Calculated properties

When −2.5%-strained GaP with one Zn atom knocked off its site is calculated with PBEsol with the dimer method, the activation energy E_a for return to the lattice site is 0.346 eV.